DFT-r2SCAN predicts that the (0 1 0) surface plane of K$_3$ScAs$_2$ [Ibam] has a surface energy per unit area of 0.23 J/m^2.
DFT-r2SCAN gives the (10$\bar{1}$0) surface plane of Ru$_3$Sb [P6$_3$/mmc] a surface energy per unit area of 1.08 J/m^2.
r2SCAN+rVV10 gives the (111) surface of C3AsN3F8 [C2/c] (remark: perhaps lowered by a distortion) a surface energy per unit area of 0.11 J/m^2.
DFT-r2SCAN predicts that the (2 1 $\bar{1}$) surface plane of Li$_3$CuGa$_2$Al$_2$Ge$_8$N$_{16}$ [P1] has a surface energy per unit area of 1.98 J/m^2.